crystal, system, theory, remark, avg. bond length (stretching bonds) [Å]
amorphous SiO2 with 4.1 OH per nm², "band of the symmetric Si-Cl stretch of Cl bonded to Si (mixed with the skeletal bend at Si bonded to C, two Cl and O; one mode per cell) at the reacting site before the step O-H* + O-Si(nPr)Cl2* → (O)2Si(nPr)Cl* + HCl (earlier: Si(nPr)Cl3 binds at O-H and loses Cl as HCl), 1.5 nm² cell", PBEsol, "one small patch, and a learned potential made the glass", 2.052